PET-MAD, on structures that it relaxed and DFT didn't run on (0001) Hf5N6 surface (P-3m1) (remark: on (0001), O next to Hf, H to N) finished: H2O dissociation final-state energy EFS (adjacent fragments, ML potential energies and geometries) = -1.64 eV
PET-MAD, on structures that it relaxed and DFT didn't run on (001) CdIn39Bi39O surface (Pm) (remark: on the second side of (001), O next to In, H to O) finished: H2O dissociation final-state energy EFS (adjacent fragments, ML potential energies and geometries) = -1.10 eV
PET-MAD, on structures that it relaxed and DFT didn't run on (100) rocksalt hafnium carbide surface (Fm-3m) (remark: on (100), O next to Hf, H to C) finished: H2O dissociation final-state energy EFS (adjacent fragments, ML potential energies and geometries) = -1.08 eV